First-principles data

amorphous In-Zn mixed oxide with a molar In-to-Zn ratio of 1:2, O atom (bonded to 1 In and 2 Zn; to 2 In and 2 Zn without the defect; 3.81 Å from the defect) at an O vacancy holding one H (charge +1; as H on metal; the missing O was bonded to 2 In and 1 Zn; nearest metals Zn at 1.8 Å, In at 2.0 Å, In at 2.3 Å, In at 3.2 Å and Zn at 3.5 Å) by HSE06 on r2SCAN geometries (remark: such values missed their lab check; a learned potential made the glass) -> C_Q(¹⁷O) 3.58 MHz
the reaction SiH3CH3* → SiH2CH3* + H* on Si-terminated C54-TiSi2(111) precovered with 5.9 I per nm², 1.36 nm² cell by harmonic transition-state theory on RPBE//rev-vdW-DF2 (remark: the layer has a lower arrangement that the search missed; the layer rearranges into a higher form than its reference, and a lower one may exist) -> log10 γ (reaction probability per gas-phase collision with the surface, no blocking by the layer, 300 °C) -17.1
reaction Ni(EtCp)2* → Ni(EtCp)* + (EtCp)* on Al/Ni-terminated NiAl(110) precovered with 21.9 Ni per nm², 1.64 nm² cell by harmonic transition-state theory on rev-vdW-DF2 (remark: this method missed its lab check on clean surfaces' barriers; the program warned about an electronic state; the path may rise further; only an estimate, as no saddle converged; may be too fast, as any rise to the separated fragments isn't counted) -> log10 k_fwd (s⁻¹) at 200 °C 2.2, log10 k_fwd (s⁻¹) at 300 °C 4.0, log10 k_fwd (s⁻¹) at 400 °C 5.2, log10 of the probability of reaction per surface impingement from the gas at 300 °C 0.0
α-quartz germanium dioxide (P3_121, no. 152), defect pair of a nitrogen dopant on an oxygen site and a nitrogen dopant on an oxygen site, charge +1, spin 1/2, about C1 symmetry, nucleus: Ge with 3 O at 1.72 to 1.74 Å and 1 N at 1.95 Å, 1.95 Å from the atom with the most spin by r2SCAN on HSE06 geometries -> ⁷³Ge quadrupolar coupling constant -45.2 MHz, integrated spin magnetization in the atom's Voronoi volume -0.001 electrons
single oxygen vacancy near the interface between (100)-oriented orthorhombic HfO2 and the amorphous SiO2 beneath it, 3.0 Å into the orthorhombic HfO2 from interface 1, at a site bonded to 4 Hf by TASK (remark: one site in one model; shallow levels aren't counted) -> equilibrium defect charge state for EF at the orthorhombic HfO2 VBM 2 e, stable charge state (EF at CBM of orthorhombic HfO2) -2 e
CoAl (cobalt aluminide) (Pm-3m, no. 221), Al randomly substituted for Co, 11.8 per 100 lattice sites, or 24% of the Co sites, begun with parallel moments, atoms at rest, averaged over directions, two spin channels in parallel by LDA + Kubo-Greenwood on PBEsol geometries (remark: spin mixing could raise it; functionals differ widely on it) -> ρ_res 94.7 μΩ·cm, concentration-normalised residual resistivity of the defects 8.0 μΩ cm per % of sites
wurtzite GaN with Cr on 4.17% of the cation sites, stress-free, one quasi-random Ga46Cr2N48 cell by r2SCAN+rVV10 (remark: the gap is narrow, which makes responses unsure) -> effective polar phonon frequency perpendicular to c 552 1/cm, effective polar phonon frequency parallel to c 531 1/cm
NH2/NH-terminated a-Si3N4 (4.3 NH2 nm⁻², 4.3 NH nm⁻²), etch step (*N)3Si(NH2) + HCl(g) → (*N)3SiCl + NH3(g) (HCl replacing NH2), at the Si that starts bonded to N at 1.73, N at 1.73, N at 1.79 and N at 1.79 Å, whose 1.73 Å bond breaks, 1.16 nm² cell by HSE06-D3(BJ)//r2SCAN+rVV10 (remark: r2SCAN+rVV10 missed its lab check on barriers; a higher saddle may lie on the way; its edge-sharing tetrahedra may be unusually reactive; one patch of a glass that a learned potential made; one site of one small amorphous model; the saddle covers only a later part of the step; the surface is metastable, as it has a lower form) -> E(TS) − E(separated reactants) -0.16 eV